DFT results

| formula | symmetry | case | theory | remark | result |
|---|---|---|---|---|---|
| In8RhLa2 | P4/mmm, No. 123 | structure optimized with r2SCAN | r2SCAN + SOC | - | areal ballistic conductance for transport normal to the (001) plane 0.269 ×10¹⁵ S/m²; areal ballistic conductance for transport normal to the (100) plane 0.451 ×10¹⁵ S/m²; areal ballistic conductance for transport normal to the (110) plane 0.473 ×10¹⁵ S/m²; areal ballistic conductance for transport normal to the (101) plane 0.440 ×10¹⁵ S/m²; areal ballistic conductance for transport normal to the (111) plane 0.461 ×10¹⁵ S/m² |
| RhTaTe4 | Pmn21, No. 31 | r2SCAN-optimized geometry with lattice parameters a < b < c | LAK | without dispersion, so weakly bound layers or chains may lie too far apart; its Fermi surface is small, so slight doping could change this greatly | areal ballistic conductance for transport normal to the (111) plane 0.0519 ×10¹⁵ S/m² |
| CsCl-type ReTi | - | structure optimized with r2SCAN | LAK | - | areal ballistic conductance for transport normal to the (001) plane 1.24 ×10¹⁵ S/m²; areal ballistic conductance for transport normal to the (110) plane 1.20 ×10¹⁵ S/m²; areal ballistic conductance for transport normal to the (111) plane 1.20 ×10¹⁵ S/m² |
| CsCl-type MgRh | Pm-3m | - | HSE06 | not checked against measurements | areal ballistic conductance for transport normal to the (001) plane 0.945 ×10¹⁵ S/m²; areal ballistic conductance for transport normal to the (110) plane 0.948 ×10¹⁵ S/m²; areal ballistic conductance for transport normal to the (111) plane 0.981 ×10¹⁵ S/m²; orientation-averaged ballistic conductance per unit area 0.955 ×10¹⁵ S/m² |
| Al4Zr3C6 | R-3m, No. 166 | structure optimized with r2SCAN | HSE06 | - | areal ballistic conductance for transport normal to the (0001) plane 0.0678 ×10¹⁵ S/m²; areal ballistic conductance for transport normal to the (10-10) plane 0.218 ×10¹⁵ S/m²; areal ballistic conductance for transport normal to the (11-20) plane 0.221 ×10¹⁵ S/m²; areal ballistic conductance for transport normal to the (10-11) plane 0.217 ×10¹⁵ S/m² |
| NiCo2S4 | Fd-3m | r2SCAN structure | r2SCAN | - | areal ballistic conductance for transport normal to the (001) plane 0.305 ×10¹⁵ S/m²; areal ballistic conductance for transport normal to the (110) plane 0.340 ×10¹⁵ S/m²; areal ballistic conductance for transport normal to the (111) plane 0.359 ×10¹⁵ S/m² |
| PbZnCa | P63/mmc, No. 194 | structure optimized with r2SCAN | LAK | - | areal ballistic conductance for transport normal to the (0001) plane 0.0301 ×10¹⁵ S/m²; areal ballistic conductance for transport normal to the (10-10) plane 0.0715 ×10¹⁵ S/m²; areal ballistic conductance for transport normal to the (11-20) plane 0.0735 ×10¹⁵ S/m²; areal ballistic conductance for transport normal to the (10-11) plane 0.0663 ×10¹⁵ S/m² |
| NbSnS2 | P63/mmc, No. 194 | structure optimized with r2SCAN | LAK | - | areal ballistic conductance for transport normal to the (0001) plane 0.0974 ×10¹⁵ S/m²; areal ballistic conductance for transport normal to the (10-10) plane 0.409 ×10¹⁵ S/m²; areal ballistic conductance for transport normal to the (11-20) plane 0.391 ×10¹⁵ S/m²; areal ballistic conductance for transport normal to the (10-11) plane 0.407 ×10¹⁵ S/m² |